Compound & Symmetry & expt. & Method & Result \\
\hline
trigonal Sr$_{6}$CdH$_{12}$Br$_{2}$ & P$\bar{3}$ & - & DFT-r2SCAN & D$_{calc}$ 4.05 g/cm^3; cohesive energy of the solid 2.84 eV per atom \\
monoclinic zirconium trichloride & C2/m & ZrCl3 (hexagonal): density 3 g/cm³ & r²SCAN+D4 & D$_{calc}$ 3.14 g/cm^3; E$_{compound}$ − E$_{competing}$ phases 4 meV atom⁻¹ \\
BaCo4Si2P10 & C2/m & - & DFT-r2SCAN & D$_{calc}$ 5.01 g/cm^3; cohesive energy of the solid 4.29 eV per atom; electronic DOS g(E$_{F}$) 0.035 per eV per atom \\
NbTc & Fd-3m & - & DFT-r2SCAN & D$_{calc}$ 9.96 g/cm^3; E$_{compound}$ − E$_{competing}$ phases 263 meV atom⁻¹; cohesive energy of the solid 6.51 eV per atom; electronic DOS g(E$_{F}$) 0.77 per eV per atom \\